DFT results

GGA-PBEsol predicts that the (010) face of GaAlSSe2 [Cc, #9] (11.5 Å thick film) has an E_surf of 0.38 J m⁻².
r²SCAN predicts that the (001) face of TiVSn [I4/mmm, #139] (7.1 Å thick film) has an E_surf of 0.91 J m⁻².
GGA-PBEsol predicts that the (100) face of AcZnAsO [P4/nmm, #129] (8.3 Å thick film) has an E_surf of 0.87 J m⁻².
HSE predicts that the (100) face of MgZn2S2Te [Imm2, #44] (8.0 Å thick film) has an E_surf of 0.30 J m⁻².
r²SCAN gives the (001) face of CaNiIn2 [Cmcm, #63] (11.3 Å thick film) an E_surf of 1.17 J m⁻².
rev-vdW-DF2 gives the (110) surface of PtAg5 [P4/mmm] (8.0 Å film) (remark: doubtful: it includes the strain energy of another functional's geometry) an E_surf of 1.26 J m⁻².
r2SCAN+SOC predicts that the (010) face of Zr3Ti2TaN6 [C2/m, #12] (9.4 Å thick film) (remark: doubtful: it includes the strain energy of another functional's geometry) has an E_surf of 2.55 J m⁻².
DFT-LDA predicts that the (100) face of Sc4Ge2O [I4/mmm, #139] (4.1 Å thick film) (remark: doubtful: it includes the strain energy of another functional's geometry) has an E_surf of 1.45 J m⁻².
HSE predicts that the (100) face of Sn2Si3C2Ge3 [I-4m2, #119] (7.5 Å thick film) (remark: doubtful: it includes the strain energy of another functional's geometry) has an E_surf of 1.06 J m⁻².
DFT-LDA gives the (11-20) face of ZrTiAs2 [P-3m1, #164] (5.5 Å thick film) (remark: doubtful: it includes the strain energy of another functional's geometry) an E_surf of 1.76 J m⁻².
HSE gives the (010) face of La6CuSe5 [C2/m, #12] (19.1 Å thick film) (remark: doubtful: it includes the strain energy of another functional's geometry) an E_surf of 0.85 J m⁻².
rMS-RPBEl predicts that the (010) face of MnIr5 [Cmmm, #65] (22.7 Å thick film) (remark: doubtful: it includes the strain energy of another functional's geometry) has an E_surf of 3.10 J m⁻².
r2SCAN+SOC predicts that the (001) surface of Au2Ag8Zn [C2/m] (12.3 Å film) (remark: doubtful: it includes the strain energy of another functional's geometry) has an E_surf of 1.13 J m⁻².
GGA-PBEsol gives the (100) face of Au3Sn4 [C2/m, #12] (11.3 Å thick film) an E_surf of 0.81 J m⁻².
r2SCAN+rVV10 gives the (10-10) face of Sc3RhAl3Si2 [P-62m, #189] (22.8 Å thick film) an E_surf of 1.73 J m⁻².
MS2 predicts that the (10-10) face of Pb5SnS4Se2 [P-3m1, #164] (3.6 Å thick film) (remark: doubtful: it includes the strain energy of another functional's geometry) has an E_surf of 0.52 J m⁻².
GGA-PBEsol predicts that the (110) face of VPd2Ag [P4/mmm, #123] (7.8 Å thick film) has an E_surf of 1.81 J m⁻².
HSE gives the (001) surface of Sc2ZrN3 [Immm] (9.5 Å film) (remark: doubtful: it includes the strain energy of another functional's geometry) an E_surf of 2.78 J m⁻².
GGA-PBEsol gives the (100) face of B2NP [Pmn21, #31] (10.0 Å thick film) an E_surf of 0.20 J m⁻².
HSE gives the (110) face of NbW2Mo4 [Fmmm, #69] (5.1 Å thick film) (remark: doubtful: it includes the strain energy of another functional's geometry) an E_surf of 3.37 J m⁻².
r2SCAN+D3(BJ)-ATM predicts that the (110) surface of ZrTiAg [P4/nmm] (9.8 Å film) has an E_surf of 1.98 J m⁻².
MACE-MPA-0 (machine-learned potential) predicts that the (0001) face of CrPt3 [P63/mmc, #194] (6.7 Å thick film) has an E_surf of 1.56 J m⁻².
r²SCAN predicts that the (10-10) face of ZrNiAl [P-62m, #189] (17.8 Å thick film) has an E_surf of 2.28 J m⁻².
PET-OMat-S (machine-learned potential) predicts that the (11-20) surface of HfAuAl [P63/mmc] (8.9 Å film) has an E_surf of 1.48 J m⁻².